Simulation summary

Calculations on a B$_{i}$ center in rutile (TiO$_2$) (in the growth that favours it most) with r2SCAN with HSE06 band edges (remark: further charges may be stable) yield a defect formation energy at mid-gap of -3.78 eV.
Calculations on interstitial Ba in BaSi2O5 (space group Pnma) (in the growth that favours it most) with r2SCAN with HSE06 band edges (remark: further charges may be stable) yield a defect formation energy at mid-gap of 0.98 eV.
With r2SCAN with HSE06 band edges, we obtain for Hf on Zr's site in Hf7ZrO16 (space group P1) (in the growth that favours it most) (remark: further charges may be stable) a defect formation energy at mid-gap of 0.01 eV.
Calculations on a W$_{Sb}$ center in AlSnSbO$_6$ (space group P$\bar{3}$1c) (in the growth that favours it most) with r2SCAN with HSE06 band edges (remark: further charges may be stable) yield a defect formation energy at mid-gap of -0.85 eV.
With r2SCAN with HSE06 band edges, we obtain for O vacancy in Sc3Ga5O12 (space group Ia-3d) (in the growth that favours it most) (remark: further charges may be stable) a defect formation energy at mid-gap of 0.03 eV.
With r2SCAN with HSE06 band edges, we obtain for a N$_{O}$ center in CaP$_4$O$_{11}$ (space group Cmce) (site 16g at 0.1 0.01 0.27, in the growth that favours it most) a defect formation energy at mid-gap of 1.30 eV.
With r2SCAN with HSE06 band edges, we obtain for a Ca$_{Y}$ center in CaY$_2$ZrO$_6$ (space group R3) (site 3a at 0 0 0.72, in the growth that favours it most) a defect formation energy at mid-gap of -0.60 eV.
Calculations on W on Nb's site in monoclinic AlNbO4 (space group C2/m) (in the growth that favours it most) with r2SCAN with HSE06 band edges (remark: further charges may be stable) yield a defect formation energy at mid-gap of -0.82 eV.
Calculations on La on Ba's site in BaSbO(BO3) (space group Pnma) (in the growth that favours it most) with r2SCAN with HSE06 band edges yield a defect formation energy at mid-gap of 0.54 eV.
With r2SCAN with HSE06 band edges, we obtain for a Mg$_{In}$ center in Sr$_2$InTaO$_6$ (space group C2/m) (in the growth that favours it most) a defect formation energy at mid-gap of -0.55 eV.
Calculations on a Nb$_{Mo}$ center in In$_6$MoO$_{12}$ (space group R$\bar{3}$) (in the growth that favours it most) with r2SCAN with HSE06 band edges yield a defect formation energy at mid-gap of 0.77 eV.
Calculations on a Mn$_{Cd}$ center in HgCd$_7$Te$_8$ (space group F$\bar{4}$3m) (site 24g at 0.0 0.25 0.25, in the growth that favours it most) with r2SCAN+rVV10 with HSE06 band edges yield a defect formation energy at mid-gap of 0.08 eV.
With r2SCAN with HSE06 band edges, we obtain for Y on Ba's site in Ba3(PO4)2 (space group R-3m) (site 3a at 0 0 0, in the growth that favours it most) a defect formation energy at mid-gap of 1.03 eV.
With r2SCAN with HSE06 band edges, we obtain for a F$_{O}$ center in 1:2 ordered perovskite Ba$_3$MgNb$_2$O$_9$ (site 6i at 0.17 0.83 0.67, in the growth that favours it most) (remark: further charges may be stable) a defect formation energy at mid-gap of -1.24 eV.
Calculations on a B$_{i}$ center in orthorhombic BiB$_3$O$_6$ (in the growth that favours it most) with r2SCAN with HSE06 band edges (remark: further charges may be stable) yield a defect formation energy at mid-gap of 2.72 eV.
With r2SCAN with HSE06 band edges, we obtain for an Al$_{Ti}$ center in Tb$_2$Ti$_2$O$_5$S$_2$ (space group I4/mmm) (in the growth that favours it most) a defect formation energy at mid-gap of 0.51 eV.
With r2SCAN with HSE06 band edges, we obtain for a W$_{i}$ center in La$_6$WO$_{12}$ (space group R$\bar{3}$) (in the growth that favours it most) (remark: further charges may be stable) a defect formation energy at mid-gap of -0.50 eV.
With r2SCAN with HSE06 band edges, we obtain for a Ba$_{Sn}$ center in Ba$_4$Sn$_3$O$_{10}$ (space group I4/mmm) (site 2a at 0 0 0, in the growth that favours it most) a defect formation energy at mid-gap of 4.91 eV.
With r2SCAN with HSE06 band edges, we obtain for a Mo$_{V}$ center in InVO$_4$ (space group Cmcm) (in the growth that favours it most) (remark: further charges may be stable) a defect formation energy at mid-gap of -0.43 eV.
Calculations on an Al$_{Ge}$ center in CaZrGeO$_5$ (space group P$\bar{1}$) (in the growth that favours it most) with r2SCAN with HSE06 band edges yield a defect formation energy at mid-gap of 0.79 eV.
With r2SCAN with HSE06 band edges, we obtain for a Nb$_{Mo}$ center in triclinic Ag$_2$Mo$_2$O$_7$ (site 2i at 0.24 0.73 0.04, in equilibrium with the phases into which the crystal would decompose) a defect formation energy at mid-gap of 0.59 eV.
With r2SCAN with HSE06 band edges, we obtain for a Ti$_{Ge}$ center in Ti$_3$GeO$_8$ (space group C222) (in the growth that favours it most) (remark: Its formation energy is below zero at every Fermi level, so either the crystal takes up this defect in bulk, or a competing phase that would limit it isn't listed) a defect formation energy at mid-gap of -0.39 eV.
Calculations on W on Ta's site in Sr4RhTaO8 (space group Cmmm) (in the growth that favours it most) with r2SCAN with HSE06 band edges yield a defect formation energy at mid-gap of 0.80 eV.
Calculations on Ge on Si's site in Ca2GeSiN4 (space group I-4) (in equilibrium with the phases into which the crystal would decompose) with r2SCAN with HSE06 band edges (remark: further charges may be stable) yield a defect formation energy at mid-gap of 0.00 eV.